With r2SCAN+rVV10, we obtain for Rb2WS4 in Pnma a net magnetization of 0.00 μ_B/atom.
With r2SCAN, we obtain for Sc2ZrAs in No. 82 (remark: the magnetic order is undecided) a net magnetization of 0.19 μ_B/atom.
Calculations on Ti6IrPb in No. 200 with linear response in PBEsol yield an electron-phonon coupling constant λ of 0.78.
Calculations on Sr3InAs3 in No. 62 with r2SCAN yield a V/N of 29.7 Å3/atom.
Calculations on Sr2AsI in R-3m with HSE06 yield a formation energy of -1.61 eV per atom.
Calculations on BaCu2Ga in No. 166 with phonons alone in PBEsol, at 300 K yield a 300 K mean free path of conduction electrons of 6.0 nm.
Calculations on HfGeTe4 in No. 36 with r2SCAN+rVV10 yield a m*_DOS,e of 0.67 m0, a smallest principal value of the conduction-band effective mass tensor of 0.33 m0, a maximum directional electron effective mass of 0.55 m0, a splitting between the lowest and next conduction bands at the conduction band minimum of 0.00 eV, a hole DOS mass of 0.51 m0 and a minimum eigenvalue of the hole effective-mass tensor of 0.29 m0.
With r2SCAN+D4, we obtain for WMo2Se4S2 in P3m1 a conduction-band effective mass of 0.43 m0.